4H-SiC (P6_3mc, No. 186), sulfur dopant on a silicon site, Si_k site, net magnetic moment 1 μB when the charge is +1 and 0 μB when it is 0 by DFT (r2SCAN) (remark: the same atoms are lower as another defect; such barriers missed their lab check, and real ones can be far lower) => classical electron trapping barrier from configuration-coordinate potential energy curves, defect charge +1 before capture 0.13 eV, electron capture barrier from Marcus theory (initial charge state +1) 0.09 eV, classical h⁺ capture barrier (CCD curve crossing, q_initial = 0) 1.39 eV, nonradiative hole capture barrier in the Marcus approximation, charge state 0 before capture 1.37 eV